Simulation summary

rhombohedral GaScAl2O6 (space group R3), (0001) plane strained biaxially by +2% by LDA -> calculated minimum direct band gap 3.997 eV
α-CsPbI3 (space group Pm-3m) by PBE0@PBE -> calculated minimum direct band gap 2.461 eV
cubic BTO, uniaxial strain ∥ [111]: -1.2% by HSE03 -> calculated minimum direct band gap 2.945 eV [lab value: unstrained BaTiO3 (Pm-3m): band gap = 3.41 eV (thermal gap from high-temperature equilibrium conductivity (above 600 C), conductivity minimum vs PO2)]
Y3CdAlS7 (space group P63), +1.5% biaxial strain in the (0001) plane by PBE0@PBE -> calculated minimum direct band gap 4.096 eV
monoclinic GeSiN2O (space group Cm), (001) plane strained biaxially by -1% by PBEsol -> calculated minimum direct band gap 3.682 eV
wurtzite aluminum nitride, uniaxial strain ∥ [11-20]: -1% by HSE06@PBE -> calculated minimum direct band gap 5.467 eV [lab value: unstrained AlN (2H, P63mc): band gap = 6.2 eV (direct)]
Al3As2Sb (space group P3m1), on the lattice of Ga3As2Sb by PBE0 -> calculated minimum direct band gap 1.964 eV
orthorhombic ordered Si0.5Ge0.5 (space group Pmma) by PBE -> calculated minimum direct band gap 0.456 eV